Simulation summary

Within scalar-relativistic Hartree-Fock, a two-atom system of uncharged Ne and Tl in free space (lowest electronic state found, spin-unrestricted) (remark: unlike r2SCAN's) is found to have a N↑ − N↓ at 0.7 Å separation of 3 and a N↑ − N↓ at 0.8 Å separation of 3.

Within scalar-relativistic CCSD(T), a two-atom system of uncharged Ti and Se in free space (lowest electronic state found, spin-unrestricted) (remark: unlike r2SCAN's) is found to have a N↑ − N↓ at 1.4 Å separation of 0.00, a N↑ − N↓ at 1.5 Å separation of 0.00, a N↑ − N↓ at 1.6 Å separation of 0.00 and a N↑ − N↓ at 1.8 Å separation of 0.00.

Within scalar-relativistic Hartree-Fock, an isolated pair of neutral Zr and Pb atoms (lowest electronic state found, spin-unrestricted) (remark: unlike r2SCAN's) is found to have a N↑ − N↓ at 0.35 Å separation of 2, a N↑ − N↓ at 2 Å separation of 4 and a N↑ − N↓ at 2.2 Å separation of 4.

a two-atom system of uncharged Sb and Xe in free space (lowest electronic state found, spin-unrestricted) was studied in scalar-relativistic r2SCAN, where its N↑ − N↓ at 1.4 Å separation equals 1, its N↑ − N↓ at 1.5 Å separation equals 1, its N↑ − N↓ at 1.6 Å separation equals 1, its N↑ − N↓ at 1.8 Å separation equals 1, its N↑ − N↓ at 2 Å separation equals 1 and its N↑ − N↓ at 2.2 Å separation equals 1.